{"formula": "aqueous [WO(C3H4O3)(OH)2(H2O)]", "case": "octahedral, singlet, ligand bound by 1 alcohol O and 1 carboxyl O; ligand, in any protonation state: L-lactate", "xc": "B3LYP-D4/C-PCM with 12 explicit outer waters", "mean bond length from W to the ligand's alcohol O [Å]": 1.940, "mean bond length from W to the ligand's carboxyl O [Å]": 2.094, "mean bond length from W to oxo [Å]": 1.719, "mean bond length from W to hydroxide [Å]": 1.877, "mean bond length from W to water [Å]": 2.311, "number of hydrogen bonds donated to the outer waters": 4}